First-principles data

VCs₃Br₆ (No. 167)
functional: r²SCAN+U+rVV10
Pugh's ductility index (B/G): 2.20
speed of longitudinal sound waves: 2.18 km/s
transverse sound velocity: 1.16 km/s
Debye velocity: 1.29 km/s
ΘD: 112 K
minimal lattice thermal conductivity (k_min): 0.21 W m-1 K-1

TmPm₃S₆ (No. 148)
functional: r²SCAN+rVV10 shifted to the HSE06 gap
n(0): 2.34
electronic dielectric constant: 5.49
refractive index at 589 nm: 2.47
long-wavelength refractive-index anisotropy: 0.035
birefringence Δn at 589 nm: 0.037
Abbe number: 15

PuEr₂Ca₃N₆ (No. 12)
functional: r²SCAN shifted to the HSE06 gap
n(0): 2.67
electronic dielectric constant: 7.16
refractive index at 589 nm: 2.87
long-wavelength refractive-index anisotropy: 0.240
birefringence Δn at 589 nm: 0.396
direct optical absorption onset E_onset at 1 μm⁻¹: 1.79 eV

Sr2Se3 (C2/c)
functional: r²SCAN+rVV10
C11: 63.9 GPa
C12: 25.1 GPa
C13: 33.4 GPa
C22: 89.7 GPa
C23: 26.5 GPa
C33: 60.5 GPa

La₅AsS₄ (No. 139)
functional: r²SCAN+rVV10
spectral width of the indefinite-permittivity range: 0.00 eV
mean interband ε″ (800–2500 nm): 4.3

MoPaBiO₆ (No. 163)
functional: r²SCAN
protactinium 5f occupation number per atom: 1.5
centroid of the occupied Pa 5f PDOS (E_VBM = 0): -3.81 eV
molybdenum 4d occupation number per atom: 3.8
centroid of the occupied Mo 4d PDOS (E_VBM = 0): -3.93 eV
oxygen 2p occupation number per atom: 4.8
centroid of the occupied O 2p PDOS (E_VBM = 0): -4.48 eV

RhZrMg (No. 62)
functional: r²SCAN
D(EF): 0.59 per eV per atom

AlAg₂Sr (No. 194)
functional: r²SCAN
Vzz at the Sr nucleus: -5.15 ×10²¹ V/m²
(Vxx − Vyy)/Vzz at the Sr site: 0.00
magnitude of e²qQ/h at the Sr site: 38.0 MHz
highest-frequency Sr NQR line: 6.33 MHz
Vzz at the Ag nucleus: 11.6 ×10²¹ V/m²
(Vxx − Vyy)/Vzz at the Ag site: 0.00

Al₄Pd₂Sc₅ (No. 55)
functional: r²SCAN
intensity reflection coefficient at 450 nm: 52 %
intensity reflection coefficient at 550 nm: 56 %
intensity reflection coefficient at 633 nm: 55 %
intensity reflection coefficient at 650 nm: 56 %

BaSrCu4 (Immm)
functional: r²SCAN
first-neighbor distance r(Cu–Cu): 2.48 Å
Sr–Cu nearest-neighbor distance: 3.28 Å
Ba–Cu nearest-neighbor distance: 3.29 Å

TiCaF₅ (No. 15)
functional: r²SCAN+U shifted to the HSE06 gap
real part of the refractive index for E ∥ c at 589 nm: 1.45
refractive index nb at 589 nm: 1.46
refractive index along a* (λ = 589 nm): 1.50

CsY5S8 (C2/m)
functional: r²SCAN+rVV10
theoretical direct band gap: 2.65 eV

Cs3PdCl6 (P21/c)
functional: r²SCAN+rVV10
formation energy: -1.68 eV per atom

OsK₂Cs₃O₆ (No. 12)
functional: r²SCAN
plasma frequency ωp: 0.36 eV
Fermi velocity vF (rms): 0.66 ×10⁵ m/s
figure of merit ρ0λ: 276 ×10⁻¹⁶ Ω m²
min. plasma freq.: 0.27 eV
ωp,max: 0.40 eV
resistivity–mean free path product along the best axis: 223 ×10⁻¹⁶ Ω m²

Al₅Ag₄ (No. 2)
functional: r²SCAN
400–700 nm absorption cross section per volume of a sphere in water in the small-particle limit: 9.7 μm²/μm³
700–1350 nm absorption cross section per volume of a sphere in water in the small-particle limit: 2.1 μm²/μm³

C₁₂H₈O₄ (No. 2)
functional: r²SCAN+rVV10
effective mass of electrons: 2.60 m_0

RuNa₃O₅ (No. 152)
functional: HSE
theoretical bandgap energy: 2.08 eV

GaZnPtIr (No. 47)
functional: r²SCAN
N_5d(EF) of Ir in states/(eV·Ir atom): 0.50
N_5d(EF) of Pt in states/(eV·Pt atom): 0.13
N_3d(EF) of Zn in states/(eV·Zn atom): 0.010
N_4s(EF) of Ga in states/(eV·Ga atom): 0.062
N_4p(EF) of Ga in states/(eV·Ga atom): 0.16

PaTl₂Li₂Se₄ (No. 12)
functional: r²SCAN+rVV10
effective mass of electrons: 5.30 m_0

SnInCu₂Se₄ (No. 121)
functional: r²SCAN+rVV10
tin 5s band centre (filled states only, Fermi level at zero): -7.03 eV
tin 5p occupation number per atom: 1.8
selenium 4p occupation number per atom: 4.6
selenium 4p band centre (filled states only, Fermi level at zero): -4.13 eV

KLi₃FeC₆O₁₂ (No. 15)
functional: HSE
max. abs. magnetic moment per Fe atom (within atomic spheres): 3.51 Bohr magnetons

ZrPdZnIn (F-43m)
functional: r²SCAN
mean Bader basin volume V_Bader of Zr: 14.8 Å^3
mean Bader basin volume V_Bader of Pd: 21.0 Å^3
mean Bader basin volume V_Bader of Zn: 16.4 Å^3
mean Bader basin volume V_Bader of In: 18.9 Å^3

ammonium hexafluorotitanate(IV) (No. 164)
functional: r²SCAN+rVV10 shifted to the HSE06 gap
n(0): 1.55
electronic dielectric constant: 2.39
refractive index at 589 nm: 1.56
long-wavelength refractive-index anisotropy: 0.023
birefringence Δn at 589 nm: 0.024
Abbe number: 58

Sn₃HgCs₂S₈ (No. 19)
functional: HSE
theoretical direct band gap: 2.60 eV
theoretical band gap including spin-orbit coupling: 2.59 eV
theoretical Eg^dir (with SOC): 2.59 eV
observed: band gap 2.72 eV (orthorhombic)